DFT results

Crystal	Space group	Method	Spectral width of the hyperbolic regime [eV]	avg. Im ε_inter for λ from 800 to 2500 nm
MgAg2Zn10	Fmmm	DFT-r2SCAN	0.00	77
Y2Ag3Ga	Pmm2	DFT-r2SCAN	0.00	38
Sr2LaPt4Sn3	P-4m2	DFT-r2SCAN	0.00	30
Ca2Zn3Al	Cm	DFT-r2SCAN	0.00	40
ScZnAl	Imma	DFT-r2SCAN	0.00	28
Ca5Rh2Au2	Cmce	DFT-r2SCAN	0.00	33
V4W3Mo4	C2/m	DFT-r2SCAN	0.00	46
La2Cu3Au2	C2/m	DFT-r2SCAN	0.00	44
La2Ag3ZnGa4	P-4m2	DFT-r2SCAN	0.00	31
Ti3PdAl4	P4/mmm	DFT-r2SCAN	0.00	35
La2Pd4PtGe3	P-4m2	DFT-r2SCAN	0.00	34
Mg2Rh3Al	Cmmm	DFT-r2SCAN	0.00	19
Ni2PtP	Cmcm	DFT-r2SCAN	0.00	34
Sc2ZnGa2	P4/mbm	DFT-r2SCAN	0.00	30
BaCa2Mg2Sn2	R-3m	DFT-r2SCAN	0.00	9.7
Pd8AlSi2	C2/m	DFT-r2SCAN	0.00	31